First-principles data

Silicon substituting for oxygen in monoclinic gallia (threefold-coordinated O site with two tetrahedral Ga neighbors, neutral charge state, Si relaxed off-center) was studied in PBEsol, where its distance from Si to O (the nearest O among the neighbors of Si and of its starting site) equals 1.80 Å, its stretching force constant between Si and O (the nearest O among the neighbors of Si and of its starting site) equals 10.4 eV/Å², its distance from Si to Ga (the 3 nearest Ga among the neighbors of Si and of its starting site) equals 2.23 Å and its stretching force constant between Si and Ga (the 3 nearest Ga among the neighbors of Si and of its starting site) equals 13.8 eV/Å².